When Na migration by the vacancy mechanism in Al3Sc [Pm-3m] (on Al's site, paired with a vacancy of Al) is calculated with r2SCAN (remark: this method missed its lab check), the extrinsic diffusion activation energy (fixed vacancy concentration) is 1.07 eV.